At the transition-state theory on r2SCAN+rVV10 level, the reaction O-H* + SiHCl3 → O-SiHCl2* + HCl (first ligand exchange) on hydroxylated (101) surface of α-cristobalite SiO₂, 4.9 OH nm⁻², all single silanols (lateral cell area of 1.63 nm²) (remark: this method missed its lab check on barriers) shows a log10 of the reaction rate per free site in s⁻¹ from the gas at 1 Torr and 100 °C of -4.5, a log10 of the reaction rate per free site in s⁻¹ from the gas at 1 Torr and 200 °C of -3.4, a log10 of the reaction rate per free site in s⁻¹ from the gas at 1 Torr and 300 °C of -2.7, a log10 of the reaction rate per free site in s⁻¹ from the gas at 1 Torr and 400 °C of -2.2, a log10 k (s⁻¹) for barrier crossing from the adsorbed state, 100 °C of 1.7 and a log10 k (s⁻¹) for barrier crossing from the adsorbed state, 200 °C of 3.7.
According to scalar-relativistic LDA, an isolated Be⁰–Rb⁰ atom pair (unrestricted formalism, lowest electronic state obtained) (remark: unlike r2SCAN's) has a 2M_S at R = 0.8 Å of 1, a 2M_S at R = 1.1 Å of 1, a 2M_S at R = 1.2 Å of 1, a 2M_S at R = 1.3 Å of 1, a 2M_S at R = 1.4 Å of 1 and a 2M_S at R = 1.5 Å of 1.
According to r2SCAN+rVV10, a shorted capacitor of wurtzite AlN (0001) between W-ended WN(0001) electrodes (8 cation planes thick, NiAs-type WN strained to fit the film, abrupt single-domain model) (remark: not checked against measurements) has a second in-plane principal strain ε2 of the electrode lattice-matched to the film (tension positive) of -3.2 % and a maximum principal strain of the electrode matched to the film (tensile positive) of -3.2 %.
At the ωB97M-V//ωB97X-D3(BJ) level, the gas-phase dissociation Ir(thd)(CO)⁻ → Ir(thd)⁻ + CO (thd: 2,2,6,6-tetramethyl-3,5-heptanedionato) (remark: not checked against measurements; far from the other functionals; a ground state's spin is unsure) shows a fragmentation energy at 0 K of 3.92 eV.
At the PBEsol on rescaled r2SCAN geometries level, one additional H atom incorporated in an amorphous WN matrix (in one cell, at the highest saddle of the easiest endless path, with nearby atoms W 1.76, W 1.79, W 1.84, N 2.00 Å away, without zero-point energy) (remark: not checked against measurements; for H in metallic glasses such barriers are mostly above the measured ones; a learned potential made the glass) shows a per-atom activation energy of the permeation coefficient with H₂ gas as the reference state of 1.25 eV and a diffusion barrier of 1.68 eV.
At the DD-r2SCAN level, a technetium dopant on a hafnium site in monoclinic hafnium dioxide (space group P2₁/c, No. 14) (overall spin moment 0 μB when the defect charge is -3, 1 μB when it is -4, metastable arrangement when it is -3) (remark: one charge is never the lowest (negative U); a lower electronic state was found; such values missed their lab check) shows a Franck–Condon energy EFC in final charge state -3, from the ground-state geometry of initial charge state -4 of 1.06 eV, a dimensionless Huang–Rhys coupling constant S for the defect relaxing in charge state -3 from its charge -4 geometry of 33, a 1D effective phonon energy ħΩ, charge -3, -3/-4 CCD of 26 meV, a Franck–Condon energy EFC in final charge state -4, from the ground-state geometry of initial charge state -3 of 1.10 eV, a dimensionless Huang–Rhys coupling constant S for the defect relaxing in charge state -4 from its charge -3 geometry of 33 and a 1D effective phonon energy ħΩ, charge -4, -3/-4 CCD of 27 meV.
According to harmonic transition-state theory on r2SCAN+rVV10//rev-vdW-DF2, AlHI(a) → AlH(a) + I(a) on RhAl(110)-Al/Rh (remark: the same calculation in rev-vdW-DF2 missed its lab check on barriers; a bond is so stretched that an adsorbate may be little more than its pieces) has a log10 of the forward rate constant in s⁻¹ at 200 °C of 6.2, a log10 of the forward rate constant in s⁻¹ at 300 °C of 7.3 and a log10 of the forward rate constant in s⁻¹ at 400 °C of 8.0.
At the optB88-vdW//rev-vdW-DF2 level, the reaction Ta(NH)* → Ta* + NH* on N-terminated ε-TaN(10-11) (remark: this method puts whole depositions too far uphill) shows an energy of reaction with all species adsorbed separately of 0.56 eV.
According to LAK on r2SCAN geometries, an O atom (bonded to 3 In; 3.33 Å from the defect) at interstitial H (charge -1; as H on metal; nearest metals Ga at 1.5 Å, In at 2.3 Å, In at 2.9 Å, In at 3.1 Å and In at 3.3 Å) in a-InGaZnO (In:Ga:Zn = 2:1:1) (remark: such values missed their lab check; a learned potential made the glass; usually not the lowest form at this charge; includes a lasting rearrangement of the glass) has a NQCC C_Q for ¹⁷O of 3.34 MHz.
At the RPBE//r2SCAN+rVV10 level, the etch step (*Si)GeH(OH)2 → *SiH + Ge(OH)2(g) (Ge(OH)2 leaving) on Si(111) with a full layer of H, one on each top Si atom (A = 1.15 nm² per surface cell) (remark: r2SCAN+rVV10 missed its lab check on barriers) shows an activation energy barrier of 1.59 eV and an energy barrier of the back reaction from the adsorbed products of 1.49 eV.
At the PBEsol ΔSCF on r2SCAN+rVV10 geometries level, a C atom (bonded to 2 H, C and Al, and to Ru of the surface; one of 2 alike) of intact adsorbed AlEt3 on bare (0001)-oriented ruthenium surface (areal coverage of 0.99 per square nanometer) (remark: not checked against measurements; partly dissociated, with a bond stretched by over 18%) shows a core-level C 1s binding-energy shift (relative to C bonded to 2 H, C and Al in gaseous AlEt3, after adding the adsorbate-free surface's work function) of -0.22 eV.
At the r²SCAN level, an extra Cu atom in amorphous SiOₓ with x = 1.5 (mean over cells' lowest sites) (remark: not checked against measurements; the glass is a bond-switching model) shows an ε(+1/0) − Ev of 1.61 eV and an ε(0/-1) − Ev of 2.07 eV.